DFT results

Formula	Symmetry	System	measured	Theory	Result
In4TeSe2S	No. 8	-	-	PET-OMat-S (machine-learned potential)	min. optical phonon freq. at Γ (imag. as negative) -32.49 1/cm
SnSiO4	No. 65	[001], [010] shear strain component = +6.75%	-	r2SCAN+D3(BJ)	min. optical phonon freq. at Γ (imag. as negative) 143.5 1/cm; mean high-frequency relative permittivity 3.733; long-wavelength index of refraction (isotropic average) 1.932
CdZnAsI	No. 160	-	-	PBE+D3(BJ)	min. optical phonon freq. at Γ (imag. as negative) 36.02 1/cm
θ-aluminum oxide	No. 12	-	Al2O3 (R-3c): electronic permittivity = 3.1 (single crystal, 300 K)	GGA-PBEsol	min. optical phonon freq. at Γ (imag. as negative) 187.2 1/cm; mean high-frequency relative permittivity 3.191
CdHg2Se3	No. 44	-	-	GGA-PBEsol	min. optical phonon freq. at Γ (imag. as negative) 23.76 1/cm
TaTiIr2	P4/mmm	-	-	GGA-PBEsol	min. optical phonon freq. at Γ (imag. as negative) 90.54 1/cm
Ti2PdZn	No. 123	-1% (001) biaxial strain	-	MACE-MPA-0 (machine-learned potential)	min. optical phonon freq. at Γ (imag. as negative) 105.5 1/cm
fluorite-type magnesium fluoride	-	under uniaxial strain of -1% in the [110] direction	-	vdW-DF-cx	min. optical phonon freq. at Γ (imag. as negative) 287.9 1/cm